r2SCAN gives an In atom (bonded to 6 O; to 7 O without the defect; 3.91 Å from the defect) at an O vacancy (charge +2; the missing O was bonded to 2 In and 1 Ga; nearest metals In at 2.0 Å, In at 2.1 Å, Ga at 2.4 Å, In at 2.9 Å and Ga at 3.4 Å) in amorphous In-Ga mixed oxide with a molar In-to-Ga ratio of 2:1 (remark: such values missed their lab check, which had only other elements; a learned potential made the glass; includes a lasting rearrangement of the glass) a ¹¹⁵In C_Q of 88 MHz and an electric-field-gradient (EFG) asymmetry η of 0.70.